[PBEsol] Cd₇ZnTe₈ in P3m1, no. 156: C13 = 28.06 GPa, C33 = 74.31 GPa, C44 = 12.06 GPa, Hill-averaged Poisson ratio = 0.346, polycrystalline P-wave velocity = 3.235 km s⁻¹, polycrystalline transverse sound velocity = 1.569 km s⁻¹
[LDA] Ga₂AlPAs₂ in I4̄m2, no. 119: C13 = 59.83 GPa, C33 = 123.2 GPa, C44 = 58.03 GPa, Hill-averaged Poisson ratio = 0.262, empirical-model Hv = 6.907 GPa, polycrystalline P-wave velocity = 5.645 km s⁻¹
[r2SCAN] PbLa₂SnO₆ in R3, no. 146: C13 = 73.81 GPa, C33 = 72.37 GPa, C44 = 40.34 GPa, Hill-averaged Poisson ratio = 0.334, polycrystalline P-wave velocity = 4.399 km s⁻¹, polycrystalline transverse sound velocity = 2.196 km s⁻¹
[PBEsol] CoCuSn₂ in P3̄m1, no. 164: C13 = 81.83 GPa, C33 = 190.8 GPa, C44 = 70.51 GPa, Drude plasma energy ħω_p averaged over directions = 5.863 eV, intraband plasma frequency ω_p (E ∥ ab) = 6.542 eV, intraband plasma frequency ω_p (E ∥ c) = 4.184 eV
[PBEsol] LaPbO₂Cl in I4mm, no. 107: C13 = 16.23 GPa, C33 = 32.08 GPa, C44 = 12.81 GPa, Hill-averaged Poisson ratio = 0.252, polycrystalline P-wave velocity = 3.117 km s⁻¹, polycrystalline transverse sound velocity = 1.794 km s⁻¹
[PBEsol] CsRbZn₂Sb₂ in P3̄m1, no. 164: C13 = 7.96 GPa, C33 = 36.39 GPa, C44 = 12.06 GPa, Hill-averaged Poisson ratio = 0.225, polycrystalline P-wave velocity = 3.281 km s⁻¹, polycrystalline transverse sound velocity = 1.956 km s⁻¹
[PBEsol] MgAgSn₂ in P4/mmm, no. 123: C13 = 49.20 GPa, C33 = 92.05 GPa, C44 = 11.53 GPa, Drude plasma energy ħω_p averaged over directions = 8.342 eV, intraband plasma frequency ω_p (E ∥ ab) = 8.618 eV, intraband plasma frequency ω_p (E ∥ c) = 7.759 eV
[rVV10] Sc₂H₂IBr₃ in P3m1, no. 156: C13 = 9.55 GPa, C33 = 39.69 GPa, C44 = 6.78 GPa, Hill-averaged Poisson ratio = 0.279